With LAK on r2SCAN geometries, we obtain for a Ga atom (bonded to 4 O; 3.98 Å from the defect) at an O vacancy holding one H (charge -1; as H on metal; the missing O was bonded to 2 In and 2 Zn; nearest metals In at 1.7 Å, Zn at 1.8 Å, In at 2.1 Å, Zn at 2.3 Å and Ga at 3.4 Å) in a-InGaZnO4 (low density, 5.24 g/cc) (remark: such values missed their lab check; a learned potential made the glass; it may ionize in a larger cell; metals trap two of the electrons, and in HSE06 such forms are almost never as stable as charge +1) a quadrupole coupling C_Q of ⁷¹Ga of 5.4 MHz.
With RPBE//rev-vdW-DF2, we obtain for the reaction C2* → 2 C* on Ni-terminated δ-Ni2Si(100) (axes b < a < c) (remark: not checked against measurements) a reaction energy (each species adsorbed separately) of 1.25 eV.
With r2SCAN meta-GGA, we obtain for the (22-43)[1-100] symmetric tilt grain boundary in hcp Re a shortest Re-Re distance of 2.46 Å.
With PBEsol ΔSCF on r2SCAN+rVV10 geometries, we obtain for an F atom (in C4F6; bonded to C; F-C 1.37 Å; one of 3 alike) of reacted hexafluorobutadiene (turned into C5H3F6 (with CH3 from the slab, on Si)) on (101) face of alpha-cristobalite (SiO2) bearing 4.9 silicon-bonded CH3 groups per square nanometer (coverage 0.61 per nm²) (remark: not checked against measurements; other products may be lower) a core-level F 1s binding-energy shift (relative to F bonded to C in gaseous C4F6, 1.31 Å from its heavy neighbour) of -2.75 eV.
With r2SCAN+rVV10, we obtain for a free-standing (100) slab of monoclinic (P21/c) Hf0.5Zr0.5O2 with 6 cation layers (Hf and Zr in alternate planes, with 1 × (O replaced by 2 Cl) on each face per 27 Å² cell) (remark: the same calculation in HSE06 missed its lab check; the k-mesh can miss a band edge) an ionisation energy (from the bulk band edge, mean of both faces) of 9.01 eV.
Calculations on an O atom (bonded to 3 In and 1 Zn; 3.24 Å from the defect) at an O vacancy (charge 0; the missing O was bonded to 2 In and 2 Zn; nearest metals Zn at 1.7 Å, In at 1.8 Å, In at 2.0 Å, Zn at 2.4 Å and Zn at 3.1 Å) in amorphous In-Ga-Zn oxide (In:Ga:Zn = 5:1:6) with r2SCAN meta-GGA (remark: not checked against measurements; a learned potential made the glass; with the core hole its sign may differ) yield an initial-state O 1s binding-energy shift (relative to its element's mean in the defect-free film) of 0.34 eV and an initial-state O 1s binding-energy shift (relative to the same atom without the defect) of -0.03 eV.
Calculations on a shorted capacitor of tetragonal (P4mm) PbZr0.5Ti0.5O3 (001) between Cu(001) electrodes (17 cation planes thick, ending in (Zr,Ti)O2, ordered alloy, fcc Cu strained to fit the film, abrupt single-domain model, planes counted from the interface that the polarization points away from) with r2SCAN+rVV10 (remark: not checked against measurements) yield an out-of-plane polar cation-anion offset in cation plane 1 of 0.34 Å, an out-of-plane polar cation-anion offset in cation plane 2 of 0.39 Å, an out-of-plane polar cation-anion offset in cation plane 3 of 0.33 Å, an out-of-plane polar cation-anion offset in cation plane 4 of 0.43 Å, an out-of-plane polar cation-anion offset in cation plane 5 of 0.33 Å and an out-of-plane polar cation-anion offset in cation plane 6 of 0.44 Å.
Calculations on the breaking of the silicon-silicon bond in SiH2(OH)-Si(OH)3 (a molecular model of silicon) by HF under aqueous conditions (3 further explicit waters, etchant at 1 mol/L, associative path) with PBE0-D3(BJ)/SMD//B3LYP-D4 (remark: this method missed its lab check) yield a Gibbs energy barrier at 25 °C (largest rise from the reactants or any minimum reached first, even off the path) of 89.7 kJ/mol and a log10 of the Eyring rate per bond in s⁻¹ (25 °C, 1 mol/L of etchant) of -2.9.
Calculations on a free-standing (110) film of 8 cation layers cut from monoclinic (P21/c) HfO2 (with 3 NH3 taken up on each face per 38 Å² cell) with r2SCAN+rVV10 (remark: not checked against measurements) yield an effective coordination number in cation layer 1 (counted from the surface, mean of both faces) of 6.4, an effective coordination number in cation layer 2 (counted from the surface, mean of both faces) of 6.8, an effective coordination number in cation layer 3 (counted from the surface, mean of both faces) of 6.7 and an effective coordination number in cation layer 4 (counted from the surface, mean of both faces) of 6.8.
Calculations on the reaction SiH3CH3(g) → SiH3* + CH3* (dissociative adsorption; SiH3 goes to the Ge atom and CH3 to the Si atom) at the two atoms of one dimer (bare Si and bare Ge) on hydrogen-passivated (2×1) reconstruction of the silicon (001) surface, outside the reaction site (2.36 nm² cell) with transition-state theory on rev-vdW-DF2//r2SCAN+rVV10 (remark: r2SCAN+rVV10 missed its lab check on barriers) yield a log10 of the rate constant of crossing the barrier in s⁻¹ (from the adsorbed state, 800 °C) of 5.6 and a log10 of the rate constant of crossing the barrier in s⁻¹ (from the adsorbed state, 1000 °C) of 6.6.
With rev-vdW-DF2//r2SCAN+rVV10, we obtain for the reaction nPrCOOH → C4H7O2* + H* (by O-H scission; nPrCOOH = butanoic acid) on clean (111) facet of Cu (0.88 nm² cell) (remark: not checked against measurements) a reaction energy (from the separated reactants to the adsorbed products, with the surface annealed) of -0.83 eV.
Calculations on the reaction SiCl2(g) + H* → SiHCl2* (insertion in a surface bond) at a surface Si atom on H-covered Si(001)-2×1, with one C atom just under the site (2.36 nm² cell) with RPBE//r2SCAN+rVV10 (remark: not checked against measurements) yield an adsorption energy before reaction (negative if bound) of 0.38 eV and a reaction energy (from the separated reactants to the product) of -1.01 eV.
Calculations on the reaction Mo(NtBu)2(NMe2)2 → Mo(NtBu)2(NMe2)* + NMe2* (Mo(NtBu)2(NMe2)2 = bis(tert-butylimido)bis(dimethylamido)molybdenum) on clean (110) facet of W (1.48 nm² cell) with optB88-vdW//r2SCAN+rVV10 (remark: r2SCAN+rVV10 missed its lab check on barriers; a higher saddle may lie on the way; the saddle may be that of another motion) yield an activation barrier (from the adsorbed state) of 0.00 eV and a transition-state energy (relative to the separated reactants) of -4.79 eV.
With r2SCAN+rVV10, we obtain for the 180° domain wall on the (10-10) plane in wurtzite Al0.917Lu0.083N (the zigzag inversion boundary IDB*, one random arrangement of 216 sites) a lattice constant a (of a single domain) of 3.154 Å and a lattice constant c (of a single domain) of 5.019 Å.
With rev-vdW-DF2, we obtain for CH3C(O)O adsorbed on the Ru(10-15) surface (remark: this method missed its lab check) a formation energy (against CH4(g), H2O(g) and H2(g)) of 0.33 eV.
Calculations on wz-AlN with a cation-site Gd concentration of 8.33% ((0001) film at +2% biaxial strain, one quasi-random Al44Gd4N48 cell, single domain) with r2SCAN meta-GGA (remark: not checked against measurements) yield an elastic constant C11 of 324 GPa, an elastic constant C12 of 112 GPa, an elastic constant C13 of 107 GPa, an elastic constant C33 of 290 GPa and an elastic constant C44 of 115 GPa.